Ga₂Ru₃B₂ [Cmmm], uniaxial strain ε = +2.4% along [001] / r2SCAN meta-GGA / V/N 11.4 A^3/atom
Co₉TiTa₂ [R3m] / MACE-MPA-0 (machine-learned potential) / bulk modulus K 220 GPa
CoTeI [P2₁/m] / HSE06 hybrid DFT / calculated band-gap energy 1.03 eV
Fe₃Se [Cmcm] / PBEsol+SOC / density of states within about 0.2 eV of the Fermi energy 0.835 states/eV per atom / largest local magnetic moment (spin contribution) 2.793 Bohr magnetons / largest magnitude of the atomic orbital moment μ_L 0.076 Bohr magnetons
ZrMoSe4 [Cm], on the lattice of TiMoSe4 / HSE06+D3(BJ) / calculated band-gap energy 0.00 eV
InAu₂Mn [Pmmm] / MACE-MPA-0 (machine-learned potential) / V/N 18.5 A^3/atom
Al₂PtCo₃Ru₂ [Pmmm] / r2SCAN meta-GGA / density of states within about 0.2 eV of the Fermi energy 0.989 states/eV per atom
Sc5BiSe4 [Immm], +1% biaxial strain in the (001) plane, other dimensions held / GGA-PBEsol / density of states within about 0.2 eV of the Fermi energy 0.560 states/eV per atom / E_strain 2.496 meV/atom / ⟨σ_∥⟩ (tension positive) 1.819 GPa
Ni₂CuIO₆ [R3] / HISS / largest local magnetic moment (spin contribution) 1.779 Bohr magnetons
Ni₇Fe₂Mn₅ [P4/mmm], (001) biaxial strain, ε = +1.2% / SevenNet-l3i5 (machine-learned potential) / E_strain 1.459 meV/atom / ⟨σ_∥⟩ (tension positive) 1.670 GPa
LaY3Ag4O4 [I4mm], +1% biaxial strain in the (100) plane / GGA-PBEsol / density of states within about 0.4 eV of the Fermi energy 0.232 states/eV per atom / E_strain 1.741 meV/atom / ⟨σ_∥⟩ (tension positive) 1.596 GPa
NbTaSr₂N₂O₄ [I4] / GGA-PBEsol / calculated band-gap energy 1.12 eV